Simulation summary

We ran PBE0-D4//rev-vdW-DF2 on gaseous BiF5 in the saturated vapor over solid BiF5 (chain structure, space group I4/m, 1 formula unit per primitive cell) (remark: the same calculation in rev-vdW-DF2 missed its lab check on differences between like compounds; melting and decomposition are ignored; the crystal's bond lengths may be wrong, to judge by measurements) and found that its molar fraction at a saturation vapour pressure of 1 Torr is 0.42.